Q: What does r²SCAN give for CaAuSi [Pnma]?
A: The closest Au–Si contact distance is 2.56 angstrom and the closest Ca–Si contact distance is 3.04 angstrom.

Task: estimate the r²SCAN result for Pt4Sb [Imma].
Answer: shortest Pt–Pt distance 2.67 angstrom and closest Pt–Sb contact distance 2.72 angstrom